compound & space group & system & experimental value & functional & remark & result \\
\hline
PtPdSi4 & R-3m & on the lattice of PtPdNi4 & - & RPBE & - & density of states within about 0.2 eV of the Fermi level 0.370 states/eV per atom \\
hexagonal Cu4In & P-6m2 & - & - & DFT (PBE) & - & density of states within about 0.2 eV of the Fermi level 0.277 states/eV per atom \\
monoclinic Al4Pt & C2/m & at 10 GPa & - & DFT (PBE) & - & density of states within about 0.2 eV of the Fermi level 0.302 states/eV per atom \\
rhombohedral As2MgTl2 & R-3m & on the lattice of MgAl2As2 & - & DFT (PBE) & - & density of states within about 0.2 eV of the Fermi level 0.204 states/eV per atom \\
rhombohedral AgBi2Co2Cu3 & R3m & on the lattice of AgCu3Co2Sn2 & - & DFT (PBEsol) & - & density of states within about 0.2 eV of the Fermi level 0.756 states/eV per atom; spin polarisation near the Fermi level -27.68 %; largest spin moment on one atom 0.689 μB \\
trigonal AgInSSe & P3m1 & on the lattice of AuInSSe & - & PBE+D3(BJ) & doubtful: the k-mesh, or the interpolation on it, may be too coarse & density of states within about 0.2 eV of the Fermi level 0.257 states/eV per atom \\
LiNbNCl & P-6m2 & +2.4% biaxial strain in the (0001) plane, other dimensions held & - & optB86b-vdW & - & density of states within about 0.2 eV of the Fermi level 0.556 states/eV per atom \\
tetragonal CuKN2V & P-4m2 & +2% uniaxial strain along [110], other dimensions held & - & DFT (PBE) & - & density of states within about 0.2 eV of the Fermi level 0.343 states/eV per atom; spin polarisation near the Fermi level 73.36 %; largest spin moment on one atom 0.964 μB \\
trigonal S2SeTeZr2 & P3m1 & - & - & PBE+D3(BJ) & - & density of states within about 0.2 eV of the Fermi level 0.526 states/eV per atom \\
HgZnSSe & P4/mmm & - & - & SCAN & - & density of states within about 0.2 eV of the Fermi level 0.260 states/eV per atom; mean Fermi velocity 6.530 10⁵ m/s \\
Pd3Ru2PtSi3 & Amm2 & -1% biaxial strain in the (001) plane & - & DFT-LDA & - & density of states within about 0.2 eV of the Fermi level 0.555 states/eV per atom \\
orthorhombic Si2TiZr & Pmmn & - & - & RPBE & - & density of states within about 0.2 eV of the Fermi level 0.446 states/eV per atom \\
orthorhombic arsenic & Cmce & +3% uniaxial strain along [001], other dimensions held & - & PBE+D3(BJ) & - & density of states within about 0.2 eV of the Fermi level 0.050 states/eV per atom; energy relative to the unstrained cell 2.351 meV/atom; uniaxial stress, positive in tension 1.168 GPa \\
ε-tantalum nitride & P-62m & - & Young's modulus 575.65 GPa (ε, 293 K) & DFT (PBEsol) & - & density of states within about 0.2 eV of the Fermi level 0.097 states/eV per atom; shear modulus (Hill average) 200.5 GPa; Young's modulus (Hill average) 499.2 GPa; elastic constant C11 562.0 GPa; elastic constant C12 216.6 GPa; elastic constant C13 169.6 GPa \\
cubic BaFeO3 & Pm-3m & -0.5% biaxial strain in the (001) plane & - & DFT (PBEsol) & - & density of states within about 0.2 eV of the Fermi level 0.216 states/eV per atom; spin polarisation near the Fermi level -16.77 %; largest spin moment on one atom 2.714 μB; energy relative to the unstrained cell 0.504 meV/atom; mean in-plane stress, positive in tension -1.478 GPa \\
cubic Mo3Ta & Pm-3n & - & - & PW91 & - & density of states within about 0.2 eV of the Fermi level 0.900 states/eV per atom \\